At the HSE06 level, a neutral H vacancy (site 1 of 4) in Cs2NH5 in Cm (32-atom cell, from the pure elements) shows a defect formation energy of 0.85 eV.
At the PBEsol level, a V₂Pd₅(001) slab in C2/c, no. 15 (slab thickness = 3.5 Å) shows a net moment of 0.58 μB/atom.
At the DD-RSH-CAM level, GeF₂ in P2₁2₁2₁, no. 19 shows a calculated widest gap near the Fermi level of 6.699 eV and a calculated gap between filled and empty levels of 6.699 eV.
According to OFR2, Pt substituting for Ir in MoIr3 in P63/mmc (1 in 18) (remark: doubtful: it includes the strain energy of another functional's geometry) has a substitution energy of 0.35 eV.